Calculations on a nanosheet of Al₂SeS (space group No. 186) (1-layer) with MACE-MPA-0+D3(BJ) (machine-learned potential) yield a cleavage energy of 0.18 J/m^2.